r2SCAN+rVV10 run on LaGaIn2O6 (R3) finished: enthalpy of formation = -2.39 eV/atom
r2SCAN+rVV10 run on AlB2N3 (Amm2) (remark: doubtful: it includes the strain energy of another functional's geometry) finished: enthalpy of formation = -1.06 eV/atom
optB88-vdW run on zirconium molybdenum nitride (ZrMoN2) (P-6m2) finished: enthalpy of formation = -1.29 eV/atom
DFT (PBEsol) run on hafnium zirconium molybdenum nitride (Hf2ZrMoN4) (P-6m2), P-6m2 order with 0% unlike pairs finished: enthalpy of formation = -1.28 eV/atom
DFT (PBEsol) run on magnesium cadmium zinc oxide (Mg3CdZn4O8) (Pm) (remark: doubtful: it includes the strain energy of another functional's geometry) finished: enthalpy of formation = -1.92 eV/atom
DFT-LDA run on aluminum indium nitride (AlIn3N4) (Pmm2) finished: enthalpy of formation = -0.08 eV/atom
DFT (PBEsol) run on Hg4S2SeTe (R3m) finished: enthalpy of formation = -0.24 eV/atom
DFT (PBE) run on BaAl2TiO6 (P4/mmm) finished: enthalpy of formation = -2.56 eV/atom
PBEsol+D3(BJ) run on ZnSnN2 (R3m) (remark: doubtful: it includes the strain energy of another functional's geometry) finished: enthalpy of formation = -0.19 eV/atom
PET-OMat-S (machine-learned potential) run on chromium tantalum selenide (CrTaSe4) (Cmmm) finished: enthalpy of formation = -0.50 eV/atom
DFT-LDA run on LiMg2Pt intermetallic (Fm-3m) finished: enthalpy of formation = -0.62 eV/atom
PET-OMat-S (machine-learned potential) run on Pb2Zn2SeSTe2 (P3m1) finished: enthalpy of formation = -0.43 eV/atom
PET-OMAD-S (machine-learned potential) run on MgCd3S2Se2 (P3m1) finished: enthalpy of formation = -0.76 eV/atom
r2SCAN meta-GGA run on Cd3Se2Te (P-3m1) finished: enthalpy of formation = -0.54 eV/atom
r2SCAN meta-GGA run on Mo2CoNi2 intermetallic (I4mm) (remark: doubtful: it includes the strain energy of another functional's geometry) finished: enthalpy of formation = 0.12 eV/atom
MS2 run on tantalum selenide (Ta2Se5) (Cmmm) (remark: doubtful: it includes the strain energy of another functional's geometry) finished: enthalpy of formation = -0.33 eV/atom